Simulation summary

B2H6 adsorbed on amorphous SiO2 with 4.1 Si-CH3 per nm², coverage 0.69 per nm², intact; r2SCAN+rVV10 (remark: not checked against measurements; one small patch, and a learned potential made the glass); adsorption energy (negative if bound): -0.33 eV
(2,4-dimethylpentadienyl)(ethylcyclopentadienyl)ruthenium adsorbed on Si(100)-(2×1), with one H on each dimer atom, coverage 0.85 per nm², intact; r2SCAN+rVV10 (remark: not checked against measurements); adsorption energy (negative if bound): -0.62 eV
SiH2(NMe2)2 adsorbed on bare Mo(110), 0.89 intact molecules per nm²; rev-vdW-DF2 (remark: the same calculation in r2SCAN+rVV10 missed its lab check); adsorption energy (negative if bound): -3.18 eV
NH2 adsorbed on Ru(0001), with a full layer of H in fcc hollows, coverage 0.99 per nm², intact; rev-vdW-DF2 (remark: not checked against measurements; at best metastable, as a reacted form is lower in r2SCAN+rVV10; a bond of the surface opens); adsorption energy (negative if bound): -2.18 eV